r²SCAN+rVV10 predicts that Mo₇MnS₁₆ (Amm2) has a ΔEf of -0.90 eV/atom.
r²SCAN+rVV10 predicts that GeSb4S8 (F-43m) has a ΔEf of -0.28 eV/atom.
DFT (r2SCAN) gives Sn₄Y₅ (Pnma) a ΔEf of -0.89 eV/atom.
DFT (r2SCAN) gives SnSr₄O₆ (R3̄c) a ΔEf of -2.74 eV/atom.
DFT (r2SCAN) predicts that Nb₆CsS₈ (P3̄) has a ΔEf of -1.36 eV/atom.
hybrid DFT (HSE06) gives TlGe3SbTe5 (Cm) a ΔEf of -0.10 eV/atom.
r²SCAN+rVV10 predicts that Pd₂Te (Pnma) has a ΔEf of -0.32 eV/atom.
DFT (r2SCAN) predicts that VPbTeO₆ (P3̄1c) has a ΔEf of -1.70 eV/atom.